{"compound": "AlCr3Mn2Se8", "space_group": "R-3m, No. 166", "method": "MS-PBEl", "total magnetic moment per atom [Bohr magnetons per atom]": 1.36}
{"compound": "TiGe", "space_group": "Cmcm, No. 63", "system": "(001) facet, 9.2 Å film", "method": "DFT-PBEsol", "density of states within about 0.2 eV of the Fermi energy [states/eV per atom]": 0.504}
{"compound": "Y5BSe4", "space_group": "I4/m, No. 87", "system": "substitutional scandium impurity at the yttrium site (next to 2 B and 4 Se), 1 in 15", "method": "DFT-HSE06", "density of states within about 0.4 eV of the Fermi energy [states/eV per atom]": 0.284}
{"compound": "SnSr2S3", "space_group": "C2/c, No. 15", "method": "HISS", "conduction-band effective mass [m_e]": 0.27}
{"compound": "AuAgCs8Br6", "space_group": "Immm, No. 71", "method": "AM05", "remark": "doubtful: it includes the strain energy of another functional's geometry", "heat of formation [eV atom⁻¹]": -1.35}
{"compound": "Hf2S", "space_group": "P63/mmc, No. 194", "system": "(11-20) facet, 5.0 Å film", "method": "DFT-PBEsol", "work function [eV]": 3.56}
{"compound": "BiSnNi", "space_group": "R-3m, No. 166", "method": "DFT-r2SCAN", "heat of formation [eV atom⁻¹]": -0.04}
{"compound": "kesterite-type ZnCu2GeS4", "system": "substitutional cadmium impurity at the germanium site, 1 in 4", "method": "AM05", "remark": "doubtful: it includes the strain energy of another functional's geometry", "substitution energy [eV]": 0.69}